At the r²SCAN with half a core hole level, an O atom (neighbours Ga at 1.86 Å (which has 4 O), Zn at 1.93 Å (4 O), In at 2.05 Å (5 O)) in reduced-density amorphous InGaZnO4 (ρ = 5.53 g cm⁻³) (defect-free quenched configuration #3, spectral broadening 1 eV, measured ZnO peak used as the energy calibration standard) (remark: such values missed their lab check; a learned potential made the glass) shows an oxygen K-edge XAS onset (0.25 Mb cross-section threshold) of 532.05 eV, an O K-edge XAS intensity-weighted average energy (IWAE, 528–548 eV) of 539.07 eV, an energy position of peak 1 of 2 in the O K-edge X-ray absorption near-edge structure of 537.3 eV and an O K-edge photoabsorption peak location (no. 2 of 2) of 543.3 eV.

At the r2SCAN meta-GGA level, an Y substitutional in silicon (Si) (charge-state-specific ground-state geometry) shows a (0/-) defect level above the top of the valence band of 0.34 eV, a linear pressure coefficient of ε(0/-1) − E_VBM of -13 meV/GPa and a pressure coefficient of the (0/-1) transition level relative to the conduction band, as depth below the CBM of -5 meV/GPa.

At the RPBE ΔSCF on r²SCAN+rVV10 geometries level, a Cl atom (bonded to Ta) of intact adsorbed TaCl5 on uncovered (0001) face of ruthenium (θ = 0.99 nm⁻²) (remark: not checked against measurements; a charge-transfer final state, so the main line may lie higher) shows a shift in chlorine 2p3/2 binding energy, referred to the vacuum level by adding the adsorbate-free surface's work function, from that of Ta-bonded Cl lying 2.27 Å from its heavy neighbor in TaCl5 vapor of -3.44 eV.

According to DFT (PBEsol), a random distribution of Al on the Ta sublattice of tantalum nitride (TaN) (Fm-3m) (6% of Ta sites, equivalent to 2.9 per 100 total lattice sites) (remark: the perfect host distorts too; part may come from the host's own distortion) has a root-mean-square displacement of atoms from their ideal lattice positions of 0.16 angstrom and a largest principal strain against the perfect crystal at equal volume (in any cell, uncertain by up to 2 points) of 2.1 %.

At the ωB97M-V//ωB97X-D3(BJ) level, the gas-phase dissociation GaF3(NCMe) → GaF3 + MeCN (NCMe: acetonitrile) (remark: not checked against measurements) shows an energy required to break the bond at T = 0 K of 1.16 eV.

At the r²SCAN+rVV10 level, SiH3(NEt2) adsorbed on bare RuAl(110) (coverage 1.00 per nm², reacted: split into SiC4H11N (on Al and Ru) and 2 × H (on Ru), 2 Si-H bonds opened) (remark: this method missed its lab check; other products may be lower) shows a reactive adsorption energy from the gas (negative if exothermic) of -4.25 eV.

According to TASK, D022 Al3Nb (I4/mmm) (D022 structure) (remark: not checked against measurements) has an areal ballistic conductance for transport normal to the (001) plane of 0.0932 ×10¹⁵ S/m², an areal ballistic conductance for transport normal to the (100) plane of 0.0848 ×10¹⁵ S/m², an areal ballistic conductance for transport normal to the (110) plane of 0.0837 ×10¹⁵ S/m², an areal ballistic conductance for transport normal to the (101) plane of 0.0910 ×10¹⁵ S/m², an areal ballistic conductance for transport normal to the (111) plane of 0.0881 ×10¹⁵ S/m² and a ⟨G/A⟩ in the ballistic limit, averaged over all plane normals of 0.0922 ×10¹⁵ S/m².

According to HSE06 hybrid DFT, a Si interstitial in CuAu-I ordered In0.5Ga0.5As (alloy with ordered site occupancies, in the most stable geometry found along its diffusion pathway) (remark: a rival form or path lies close; not checked against measurements) has a relaxation volume ΔV_rel of the +2 charge state, Fermi energy at the valence band edge of 26.9 Å³ and a relaxation volume in charge state +2 with the Fermi level at the conduction band minimum of 60.1 Å³.

At the HISS level, Hf-site Mg in monoclinic hafnia (P21/c) (total spin moment of 0 μB in the 0 charge state and 1 μB in the -1 charge state) (remark: one charge is never the lowest (negative U); the carrier changes its orbital on the way; one vibration describes it poorly; the host also self-traps holes; from an extrapolated curve; such barriers missed their lab check, and real ones can be far lower) shows a Marcus barrier for hole capture in charge state -1 of 0.25 eV.

At the HSE06 on r²SCAN+rVV10 geometries level, the 180° domain wall on (10-10) in wurtzite Al0.667Mg0.167Si0.167N (the zigzag inversion boundary IDB*, one random arrangement of 216 sites) (remark: not checked against measurements) shows a γ_DW of 214 mJ/m² and a mean E_b for domain wall motion by one step, wall kept flat of 599 mJ/m².

According to rev-vdW-DF2//r²SCAN+rVV10, tetrakis(ethylmethylamido)hafnium adsorbed on a full inhibitor layer of bis(dimethylamino)dimethylsilane (bound by SiMe2(NMe2)2 + H* → SiC4H12N* + C2H7N; 2.1 per nm²) on amorphous SiO2 with 4.1 OH per 100 Å² of surface (1.45 nm² periodic slab model) (remark: not checked against measurements; one patch of a glass that a learned potential made; the slab has a lower form) has a molecular E_ads, negative for exothermic adsorption of -0.73 eV.

According to PW6B95-D3(BJ)//ωB97X-D3(BJ), the initial complex formed between CuCl and HCl in the gas phase before the oxidative-addition step that yields CuHCl2 (calculated as a singlet) (remark: not checked against measurements) has a ΔH(298 K) relative to separated reactants of -76.1 kJ mol⁻¹.

At the ωB97M-V//ωB97X-D3(BJ) level, the gas-phase ion-pair formation e⁻ + TiMeF → TiMe⁺ + F⁻ + e⁻ (remark: not checked against measurements) shows a minimum energy thermochemically required for the reaction at 0 K of 9.32 eV.

According to B3LYP-D4/C-PCM, the third intermediate in the aqueous cleavage of the Si-N bond of Si(OH)2F-NHSiH3 (a cluster model of silicon nitride) by water (helped by H3PO4) (3 further explicit waters, etchant at 1 mol/L, associative path; at this point: adduct) has a silicon–nitrogen separation along the bond to the leaving group of 1.946 angstrom.

According to r²SCAN+rVV10, one indium atom on free-standing monolayer 1H-MoSe2 with oxygen in place of one selenium of the upper face (deposited from above, final relaxed position, 81 atoms in the periodic sheet) (remark: the spin state depends on the k-mesh) has a HOMO level, with the atom-side vacuum level as zero of -3.96 eV and a bottom empty electronic level, measured from the vacuum level on the side where the atom sits of -3.85 eV.

At the rev-vdW-DF2//r²SCAN+rVV10 level, the reaction BuCHCH2 → C6H11* + H* (by C-H scission; BuCHCH2 = 1-hexene) on clean (111) facet of Cu (0.88 nm² periodic slab model) (remark: r2SCAN+rVV10 missed its lab check on barriers) shows a barrier height measured from the adsorbed state of 0.97 eV and an energy of the transition state with respect to the separated reactants of 0.32 eV.

According to r²SCAN+rVV10, MoCl5 adsorbed on a full inhibitor layer of aniline (bound by aniline → C6H6N* + ½ H2; 4.3 per nm²), less one molecule per cell, on bare NiAl(110) (0.92 nm² cell) (remark: the inhibitors move aside, over an unknown barrier) has a minimum Cl(molecule)–Al(surface) distance of 2.31 angstrom, a height of the precursor Mo atom above the topmost heavy atom of the undisturbed layer of -3.1 angstrom and a q_Bader of the adsorbed molecule of -1.86 e.

At the r²SCAN+rVV10 level, SiH4 on a GaAs(110) slab terminated by one OH per top Ga atom and one H per top As atom (intact molecule, surface coverage 0.74 nm^-2) (remark: the surface is metastable, as it has a lower form) shows a slab deformation energy of 0.01 eV, an E(adsorbate in adsorbed geometry) − E(relaxed free adsorbate) of 0.01 eV, an E_int between the deformed adsorbate and surface of -0.26 eV, a dispersion component of the adsorption energy from the nonlocal correlation functional of -0.12 eV, a ΔZPE of adsorption of 0.04 eV and an ω_max of the adsorbate (harmonic) of 2257 cm⁻¹.

According to ωB97M-V/SMD//B3LYP-D4, neutral In–N bond hydrolysis in In(OH)F(H2O)–NHIn(OH)2(H2O) (InN cluster model) in water (hydrolyzed in pure water, 3 more waters included explicitly) (remark: this method missed its lab check; the metal has fewer neighbors than in many solids, so may react far more easily than its film; the metal may hold too few waters; ωB97M-V's barriers on metals are below measured ones; forms with a further bridge, which can be much lower, were left out) has a gas-phase electronic contribution to ΔG‡ at 25 °C of 84.3 kJ mol⁻¹, a solvation contribution to the Gibbs free energy of activation (implicit solvent, 25 °C) of -16.8 kJ mol⁻¹, a ΔZPVE term in ΔG‡ (25 °C) of -0.5 kJ mol⁻¹, a thermal enthalpy component of the free energy barrier at 25 °C of -1.1 kJ mol⁻¹ and an entropy term (-TΔS) of the free energy barrier at 25 °C of 1.6 kJ mol⁻¹.

According to PBE0-D3(BJ)//ωB97X-D3(BJ), dissociative electron ionisation of isolated B(OH2) (products: B⁺, H2O, 2 e⁻) (remark: not checked against measurements; the neutral has a lower form) has a minimum energy thermochemically required for the reaction at 0 K of 9.00 eV.

At the r2SCAN meta-GGA level, amorphous Al2O3 with one added Co atom (q = 0 e, averaged over the simulation cells) (remark: a learned potential made the glass) shows a Bader net charge q_B of Co at the initial site of the migration path of 0.07 e, a total magnetic moment in the initial state of migration of 1.5 μB, a shortest interatomic distance to Co in the initial state of migration of 1.92 angstrom and an E_strain of the glass (initial state of migration) of 2.36 eV.

At the PBEsol (partly with r²SCAN force constants) + T-matrix and Boltzmann transport level, Si-site C in beta-silicon nitride (neutral, defect concentration 1 × 10²⁰ cm⁻³) (remark: the same calculation in r2SCAN missed its lab check; this method makes the pure crystal's conductivity far too high) shows an average inverse relaxation time for phonon-defect scattering at 2 THz (force-constant change ΔK only) of 0.15 ns⁻¹, an average inverse relaxation time for phonon-defect scattering at 3 THz (force-constant change ΔK only) of 1.2 ns⁻¹, an average inverse relaxation time for phonon-defect scattering at 4 THz (force-constant change ΔK only) of 2.1 ns⁻¹, an average inverse relaxation time for phonon-defect scattering at 6 THz (force-constant change ΔK only) of 12 ns⁻¹, an average inverse relaxation time for phonon-defect scattering at 8 THz (force-constant change ΔK only) of 45 ns⁻¹ and an average inverse relaxation time for phonon-defect scattering at 12 THz (force-constant change ΔK only) of 77 ns⁻¹.

At the r2SCAN meta-GGA level, a Zn atom (bonded to 5 O; 3.20 Å from the defect) at interstitial H (charge -1; as H on metal; nearest metals Ga at 1.6 Å, Ga at 2.1 Å, Ga at 2.9 Å, Zn at 3.1 Å and Zn at 3.2 Å) in amorphous GaZnO_x (Ga/Zn = 2/1) (remark: such values missed their lab check; a learned potential made the glass; usually not the lowest form at this charge; includes a lasting rearrangement of the glass) shows a ⁶⁷Zn NMR quadrupolar coupling parameter C_Q of -13.0 MHz and a η_Q of 0.70.

According to optB88-vdW//rev-vdW-DF2, Nb(cyclo[CCHCHCHCH])Cp adsorbed on Si-terminated NbSi2(10-12) (remark: the same calculation in rev-vdW-DF2 missed its lab check) has a ΔE_f (vs. Nb(s), CH4(g), H2(g)) of 9.08 eV.

At the transition-state theory on optB88-vdW//r²SCAN+rVV10 level, the reaction O-H* + MoCl5 → O-MoCl4* + HCl at a full inhibitor layer of acetylacetone (enol) (bound by Hacac + OH* → C5H7O2* + H2O; 3.6 per nm²) on amorphous Al2O3 with 7.2 OH per 100 Å² of surface (1.11 nm² periodic slab, gas held at 10 Pa) (remark: not checked against measurements; a surface atom is drawn up, over an unknown barrier; an unconfirmed saddle; one patch of a glass that a learned potential made; the adsorbed precursor is ionized, so this holds only at about one per cell; the slab has a lower form; with estimated vibrations) shows a common logarithm of the net per-site reaction rate in s⁻¹ at 250 °C, competition from other reactions ignored of -11.1, a common logarithm of the net per-site reaction rate in s⁻¹ at 400 °C, competition from other reactions ignored of -9.1 and a common logarithm of the net per-site reaction rate in s⁻¹ at 550 °C, competition from other reactions ignored of -7.9.

According to optB88-vdW//rev-vdW-DF2, Al(N(CH3)2)* → Al* + N(CH3)2* on the Mo(321) surface (remark: this method puts whole depositions too far uphill) has a ΔE_r (each adsorbed species calculated separately) of -0.46 eV.

At the transition-state theory with Eckart tunneling on ωB97M-V//ωB97X-D3(BJ) level, the gas-phase reaction HfCl4 + Si(CH3)(OSiH3)3 → Hf(CH3)Cl3 + SiCl(OSiH3)3 (second reactant: a molecular model of a methyl; surface modeled: a low-k organosilicate) (remark: not checked against measurements; another of the model's groups binds in the highest saddle, which may lie too low) shows a log10 of the high-pressure-limit rate constant (cm³ molecule⁻¹ s⁻¹) at 100 °C of -34.0, a log10 of the high-pressure-limit rate constant (cm³ molecule⁻¹ s⁻¹) at 200 °C of -30.3, a log10 of the high-pressure-limit rate constant (cm³ molecule⁻¹ s⁻¹) at 300 °C of -27.8 and a log10 of the high-pressure-limit rate constant (cm³ molecule⁻¹ s⁻¹) at 400 °C of -26.0.

According to ωB97M-V//ωB97X-D3(BJ), the fragmentation pathway [MoCl2I]⁺ → MoClI + [Cl]⁺ (gas phase) (remark: not checked against measurements) has a dissociation energy at 0 K of 8.02 eV.

At the r²SCAN + Boltzmann transport with electron-phonon scattering level, Zr2InC MAX phase (P63/mmc) (remark: this method missed its lab check) shows a phonon-limited electrical resistivity along a at 295 K of 11.0 μΩ cm, a ρ_c(295 K), phonon-limited of 61.9 μΩ cm, a phonon-limited resistivity 3/Tr(σ) at 295 K of 15.2 μΩ cm and a λ_mfp at 295 K, from ρλ/ρ_e-ph of 13.9 nm.

At the DFT-LDA level, monolayer NbOI2 in the NbOI2-type structure (at +2% strain along the metal-oxygen chain axis with the other axis held, in a form with the cell's two metals shifted opposite ways, on the polar form's lattice) (remark: not checked against measurements) shows a ΔE relative to the polar phase of 2.70 meV per 8-atom cell.

According to harmonic transition-state theory on r²SCAN+rVV10//rev-vdW-DF2, the reaction SiI3N(C(CH3)(NCH(CH3)2))(CH(CH3)2)* → iPr-amd* + SiI3* on Si-terminated CoSi2(111) (iPr-amd: N,N'-diisopropylacetamidinate) (remark: the same calculation in rev-vdW-DF2 missed its lab check on barriers) has a 300 °C reverse rate constant per site at unit coverages, log10(k/s⁻¹) of -26.6 and a base-10 logarithm of the reactive sticking coefficient at 300 °C of -22.4.

According to harmonic transition-state theory on optB88-vdW//rev-vdW-DF2, the reaction SiI* + H* → HI* + Si* on Si-terminated ZrSi2(021) (axes c < a < b) (remark: the same calculation in rev-vdW-DF2 missed its lab check on barriers; a lower path, on which other bonds change too, may exist; only an estimate, as no saddle converged) has a log10 of the site-normalized forward rate constant in s⁻¹ at unit coverages, 200 °C of -2.6, a log10 of the site-normalized forward rate constant in s⁻¹ at unit coverages, 300 °C of 0.2, a log10 of the site-normalized forward rate constant in s⁻¹ at unit coverages, 400 °C of 2.1 and a 300 °C reverse rate constant per site at unit coverages, log10(k/s⁻¹) of 11.3.